At the r2SCAN+rVV10 level, HfCl4 adsorbed at the bare (110) facet of GaAs (non-dissociative adsorption, θ = 0.74 nm⁻²) shows a shortest bond length between an Hf atom of the adsorbate and an Ga atom of the surface of 3.21 Å, a shortest bond length between an Hf atom of the adsorbate and an As atom of the surface of 2.96 Å, a shortest bond length between an Cl atom of the adsorbate and an Ga atom of the surface of 2.46 Å and a largest Δd(Hf-Cl) on adsorption of 0.221 Å.